Calculated properties

crystal  system  theory  remark  energy relative to the polar Pca21 phase [meV per formula unit]
Al-doped tetragonal (P42/nmc) ZrO2 with Al on 12.5% of cation sites and compensating vacancies on 3.12% of O sites  stress-free, one quasi-random Zr28Al4O62 cell  r2SCAN+rVV10  this method missed its lab check; the polar phase is strongly distorted; the tetragonal cell is distorted, and is tetragonal only on average  -36.6